Calculated properties

Calculations on rhombohedral Hf$_5$Si (R32) with HSE12s yield a N(E) within ~0.2 eV of E$_F$ of 0.480 states/eV per atom.

With r²SCAN, we obtain for orthorhombic AlMg$_2$Si (Amm2) a N(E) within ~0.2 eV of E$_F$ of 0.215 states/eV per atom, an average Fermi velocity of 8.625 10⁵ m/s, a Drude plasma energy ħω_p averaged over directions of 4.879 eV and a ⟨ρλ⟩ (orientational average) of 20.14 10⁻¹⁶ Ω m².

With GGA-PBEsol, we obtain for CaCuSn (P4/nmm) a N(E) within ~0.2 eV of E$_F$ of 0.491 states/eV per atom.

With GGA-PBEsol, we obtain for trigonal La$_3$TeS$_2$ (P$\bar{3}$m1) a N(E) within ~0.2 eV of E$_F$ of 0.585 states/eV per atom, a G$_{Hill}$ of 36.55 GPa, a Hill-averaged Young's modulus of 94.83 GPa, a single-crystal elastic constant C11 of 125.3 GPa, a single-crystal elastic constant C12 of 43.35 GPa and a single-crystal elastic constant C13 of 65.01 GPa.

With rev-vdW-DF2, we obtain for tetragonal Ga$_2$ZnMgSr (I$\bar{4}$m2) a N(E) within ~0.2 eV of E$_F$ of 0.430 states/eV per atom.

With r²SCAN, we obtain for tetragonal CuAg$_2$SiTe$_4$ (I$\bar{4}$2m) (ε = +3% along [001], all other strain components zero) a N(E) within ~0.2 eV of E$_F$ of 0.492 states/eV per atom, a strain energy per atom of 5.551 meV/atom and a uniaxial stress (tension positive) of 2.043 GPa.

Calculations on monoclinic CrNb$_6$ (C2/m) (ε_[100] = +1%, uniaxial) with HSE12s yield a N(E) within ~0.2 eV of E$_F$ of 0.929 states/eV per atom, a strain energy per atom of 0.638 meV/atom and a uniaxial stress (tension positive) of 1.515 GPa.

Calculations on orthorhombic ZrHfLa$_2$Ge$_2$ (Immm) with BEEF-vdW yield a N(E) within ~0.2 eV of E$_F$ of 1.447 states/eV per atom.